DFT results

crystal	symmetry	method	result
Mg₂Rh₂Ga₃	C2/m	DFT (r2SCAN)	principal EFG component Vzz at the Mg site -1.88 ×10²¹ V/m²; quadrupole asymmetry parameter for magnesium 0.17; magnitude of the Mg quadrupole coupling constant 9.02 MHz; maximum magnesium nuclear quadrupole resonance (NQR) frequency 2.69 MHz; principal EFG component Vzz at the Rh site -8.94 ×10²¹ V/m²; quadrupole asymmetry parameter for rhodium 0.37
Cs₂UTe₃O₁₂	R3̄m	DFT (r2SCAN)	principal EFG component Vzz at the Cs site -1.85 ×10²¹ V/m²; quadrupole asymmetry parameter for cesium 0.00; magnitude of the Cs quadrupole coupling constant 0.154 MHz; maximum cesium nuclear quadrupole resonance (NQR) frequency 0.033 MHz; principal EFG component Vzz at the Te site -10.6 ×10²¹ V/m²; quadrupole asymmetry parameter for tellurium 0.59
BaY₂Ag₃	P4/mmm	DFT (r2SCAN)	principal EFG component Vzz at the Ba site -12.5 ×10²¹ V/m²; quadrupole asymmetry parameter for barium 0.00; magnitude of the Ba quadrupole coupling constant 71.6 MHz; maximum barium nuclear quadrupole resonance (NQR) frequency 35.8 MHz; principal EFG component Vzz at the Y site 3.19 ×10²¹ V/m²; quadrupole asymmetry parameter for yttrium 0.00
Tl₃UF₈	I4/mmm	r²SCAN+U	principal EFG component Vzz at the F site 5.58 ×10²¹ V/m²; quadrupole asymmetry parameter for fluorine 0.15
Y₄Pd₂Cu	R3̄m	DFT (r2SCAN)	principal EFG component Vzz at the Pd site -0.35 ×10²¹ V/m²; quadrupole asymmetry parameter for palladium 0.00; magnitude of the Pd quadrupole coupling constant 5.66 MHz; maximum palladium nuclear quadrupole resonance (NQR) frequency 1.70 MHz; principal EFG component Vzz at the Cu site 0.38 ×10²¹ V/m²; quadrupole asymmetry parameter for copper 0.00
Sc₄AuC₂As	P6̄m2	DFT (r2SCAN)	principal EFG component Vzz at the C site 0.48 ×10²¹ V/m²; quadrupole asymmetry parameter for carbon 0.00; principal EFG component Vzz at the As site -13.3 ×10²¹ V/m²; quadrupole asymmetry parameter for arsenic 0.00; magnitude of the As quadrupole coupling constant 100 MHz; maximum arsenic nuclear quadrupole resonance (NQR) frequency 50.1 MHz
Mg₄Ta₃NbN₈	R3̄m	DFT (r2SCAN)	principal EFG component Vzz at the Ta site -7.35 ×10²¹ V/m²; quadrupole asymmetry parameter for tantalum 0.06; magnitude of the Ta quadrupole coupling constant 563 MHz; maximum tantalum nuclear quadrupole resonance (NQR) frequency 121 MHz; principal EFG component Vzz at the Nb site -2.73 ×10²¹ V/m²; quadrupole asymmetry parameter for niobium 0.00
CaRh₂Al₂	P4/mbm	DFT (r2SCAN)	principal EFG component Vzz at the Al site -1.13 ×10²¹ V/m²; quadrupole asymmetry parameter for aluminum 0.13; magnitude of the Al quadrupole coupling constant 3.99 MHz; maximum aluminum nuclear quadrupole resonance (NQR) frequency 1.19 MHz
SrMgCu2Si2	P-3m1	DFT (r2SCAN)	principal EFG component Vzz at the Si site 3.40 ×10²¹ V/m²; quadrupole asymmetry parameter for silicon 0.00
Zr₂Pd₂Zn₃	C2/m	DFT (r2SCAN)	principal EFG component Vzz at the Zr site -2.43 ×10²¹ V/m²; quadrupole asymmetry parameter for zirconium 0.07; magnitude of the Zr quadrupole coupling constant 10.4 MHz; maximum zirconium nuclear quadrupole resonance (NQR) frequency 3.10 MHz; principal EFG component Vzz at the Pd site 5.25 ×10²¹ V/m²; quadrupole asymmetry parameter for palladium 0.91
BiReO₄	Cmcm	DFT (r2SCAN)	principal EFG component Vzz at the Bi site -38.1 ×10²¹ V/m²; quadrupole asymmetry parameter for bismuth 0.16; magnitude of the Bi quadrupole coupling constant 389 MHz; maximum bismuth nuclear quadrupole resonance (NQR) frequency 64.6 MHz; principal EFG component Vzz at the Re site 5.23 ×10²¹ V/m²; quadrupole asymmetry parameter for rhenium 0.09
YZn3Mn4O12	Im-3	r²SCAN+U	principal EFG component Vzz at the Y site 0.00 ×10²¹ V/m²; principal EFG component Vzz at the Zn site 16.3 ×10²¹ V/m²; quadrupole asymmetry parameter for zinc 0.12; magnitude of the Zn quadrupole coupling constant 48.1 MHz; maximum zinc nuclear quadrupole resonance (NQR) frequency 14.4 MHz; principal EFG component Vzz at the Mn site -1.02 ×10²¹ V/m²
K₃GdP₂	Ibam	r²SCAN+rVV10	principal EFG component Vzz at the Gd site -13.6 ×10²¹ V/m²; quadrupole asymmetry parameter for gadolinium 0.15; magnitude of the Gd quadrupole coupling constant 417 MHz; maximum gadolinium nuclear quadrupole resonance (NQR) frequency 209 MHz; principal EFG component Vzz at the P site 2.64 ×10²¹ V/m²; quadrupole asymmetry parameter for phosphorus 0.19
NbRu₃P₂	Pmc2₁	DFT (r2SCAN)	principal EFG component Vzz at the Nb site -6.91 ×10²¹ V/m²; quadrupole asymmetry parameter for niobium 0.24; magnitude of the Nb quadrupole coupling constant 53.5 MHz; maximum niobium nuclear quadrupole resonance (NQR) frequency 8.87 MHz
CaSc₄Ni₅	P4/mmm	DFT (r2SCAN)	principal EFG component Vzz at the Ca site -3.18 ×10²¹ V/m²; quadrupole asymmetry parameter for calcium 0.00; magnitude of the Ca quadrupole coupling constant 3.14 MHz; maximum calcium nuclear quadrupole resonance (NQR) frequency 0.673 MHz
Mg₂WMoO₆	P2₁/c	r²SCAN+U	principal EFG component Vzz at the Mg site -2.07 ×10²¹ V/m²; quadrupole asymmetry parameter for magnesium 0.15; magnitude of the Mg quadrupole coupling constant 9.98 MHz; maximum magnesium nuclear quadrupole resonance (NQR) frequency 2.98 MHz; principal EFG component Vzz at the W site 18.8 ×10²¹ V/m²; quadrupole asymmetry parameter for tungsten 0.29
LaYPdAu	Amm2	DFT (r2SCAN)	principal EFG component Vzz at the Pd site -11.1 ×10²¹ V/m²; quadrupole asymmetry parameter for palladium 0.84; magnitude of the Pd quadrupole coupling constant 177 MHz; maximum palladium nuclear quadrupole resonance (NQR) frequency 48.2 MHz
Pd₂SbTe₂	P6₃/mmc	r²SCAN+rVV10	principal EFG component Vzz at the Sb site 15.8 ×10²¹ V/m²; quadrupole asymmetry parameter for antimony 0.00; magnitude of the Sb quadrupole coupling constant 207 MHz; maximum antimony nuclear quadrupole resonance (NQR) frequency 62.2 MHz; principal EFG component Vzz at the Te site 6.84 ×10²¹ V/m²; quadrupole asymmetry parameter for tellurium 0.00
C₂₂H₂₈MgN₂O₁₀	P1̄	r²SCAN+rVV10	principal EFG component Vzz at the N site -8.07 ×10²¹ V/m²; quadrupole asymmetry parameter for nitrogen 0.18; magnitude of the N quadrupole coupling constant 3.99 MHz; maximum nitrogen nuclear quadrupole resonance (NQR) frequency 3.16 MHz; principal EFG component Vzz at the Mg site 1.82 ×10²¹ V/m²; quadrupole asymmetry parameter for magnesium 0.53
Ba₂Ag₂S₃	C2/m	r²SCAN+rVV10	principal EFG component Vzz at the Ag site 7.95 ×10²¹ V/m²; quadrupole asymmetry parameter for silver 0.12; principal EFG component Vzz at the Ba site 7.96 ×10²¹ V/m²; quadrupole asymmetry parameter for barium 0.06; magnitude of the Ba quadrupole coupling constant 45.4 MHz; maximum barium nuclear quadrupole resonance (NQR) frequency 22.7 MHz
CrRh5Al4	P4/mmm	DFT (r2SCAN)	principal EFG component Vzz at the Cr site -0.77 ×10²¹ V/m²; quadrupole asymmetry parameter for chromium 0.00; magnitude of the Cr quadrupole coupling constant 2.78 MHz; maximum chromium nuclear quadrupole resonance (NQR) frequency 1.39 MHz
KMnScF₆	P3̄1c	r²SCAN+U	principal EFG component Vzz at the F site 2.79 ×10²¹ V/m²; quadrupole asymmetry parameter for fluorine 0.96
C₁₀H₂₄ClGaN₂O₂	P1̄	r²SCAN+rVV10	principal EFG component Vzz at the Ga site -6.05 ×10²¹ V/m²; quadrupole asymmetry parameter for gallium 0.78; magnitude of the Ga quadrupole coupling constant 25.0 MHz; maximum gallium nuclear quadrupole resonance (NQR) frequency 13.7 MHz; principal EFG component Vzz at the Cl site 14.9 ×10²¹ V/m²; quadrupole asymmetry parameter for chlorine 0.17
Hf2Sb3Te	Cm	r²SCAN+rVV10	principal EFG component Vzz at the Te site -5.54 ×10²¹ V/m²; quadrupole asymmetry parameter for tellurium 0.02
Cs₂CuNbS₄	Fddd	r²SCAN+rVV10	principal EFG component Vzz at the Cs site -4.46 ×10²¹ V/m²; quadrupole asymmetry parameter for cesium 0.97; magnitude of the Cs quadrupole coupling constant 0.370 MHz; maximum cesium nuclear quadrupole resonance (NQR) frequency 0.071 MHz; principal EFG component Vzz at the Cu site -1.45 ×10²¹ V/m²; quadrupole asymmetry parameter for copper 0.18
ErNiAl₄	Cmcm	DFT (r2SCAN)	principal EFG component Vzz at the Ni site -1.96 ×10²¹ V/m²; quadrupole asymmetry parameter for nickel 0.98; magnitude of the Ni quadrupole coupling constant 7.70 MHz; maximum nickel nuclear quadrupole resonance (NQR) frequency 4.42 MHz
CaY₅Au₆	Cmmm	DFT (r2SCAN)	principal EFG component Vzz at the Ca site -0.22 ×10²¹ V/m²; quadrupole asymmetry parameter for calcium 0.56; magnitude of the Ca quadrupole coupling constant 0.220 MHz; maximum calcium nuclear quadrupole resonance (NQR) frequency 0.046 MHz
CaZnGa	Pnma	DFT (r2SCAN)	principal EFG component Vzz at the Ca site 0.74 ×10²¹ V/m²; quadrupole asymmetry parameter for calcium 0.03; magnitude of the Ca quadrupole coupling constant 0.725 MHz; maximum calcium nuclear quadrupole resonance (NQR) frequency 0.155 MHz; principal EFG component Vzz at the Zn site 3.89 ×10²¹ V/m²; quadrupole asymmetry parameter for zinc 0.17
La6InGa	P4/mmm	DFT (r2SCAN)	principal EFG component Vzz at the In site 0.75 ×10²¹ V/m²; quadrupole asymmetry parameter for indium 0.00; magnitude of the In quadrupole coupling constant 14.1 MHz; maximum indium nuclear quadrupole resonance (NQR) frequency 2.35 MHz; principal EFG component Vzz at the Ga site -0.56 ×10²¹ V/m²; quadrupole asymmetry parameter for gallium 0.00
LaZrIr2Zn	I-4m2	DFT (r2SCAN)	principal EFG component Vzz at the La site 10.3 ×10²¹ V/m²; quadrupole asymmetry parameter for lanthanum 0.00; magnitude of the La quadrupole coupling constant 51.5 MHz; maximum lanthanum nuclear quadrupole resonance (NQR) frequency 11.0 MHz; principal EFG component Vzz at the Zr site 3.01 ×10²¹ V/m²; quadrupole asymmetry parameter for zirconium 0.00
BiAu₃O₆	C2/m	DFT (r2SCAN)	principal EFG component Vzz at the Bi site -28.3 ×10²¹ V/m²; quadrupole asymmetry parameter for bismuth 0.71; magnitude of the Bi quadrupole coupling constant 288 MHz; maximum bismuth nuclear quadrupole resonance (NQR) frequency 46.1 MHz
Lu₅Ge₃O	I4/mcm	DFT (r2SCAN)	principal EFG component Vzz at the O site 0.09 ×10²¹ V/m²; quadrupole asymmetry parameter for oxygen 0.00; magnitude of the O quadrupole coupling constant 0.055 MHz; maximum oxygen nuclear quadrupole resonance (NQR) frequency 0.017 MHz